Computed values

At the HSE12s level, Ca3ZnN (Pm-3m) shows a calculated electronic band gap of 0.00 eV. According to PBEsol0, ordered Sn0.125Ge0.875Se0.125Te0.875 (P1) has a calculated widest band gap in the vicinity of the Fermi level of 0.863 eV and a calculated HOMO-LUMO energy gap ΔEHL of 0.863 eV.